DFT results

PBE run on LaScAl2O6 (space group No. 155) finished: directional harmonic mean hole mass ⟨1/mh*⟩⁻¹ = 1.008 m₀
PBEsol run on Zr2TiGeO8 (space group No. 8) (remark: doubtful) finished: directional harmonic mean hole mass ⟨1/mh*⟩⁻¹ = 7.560 m₀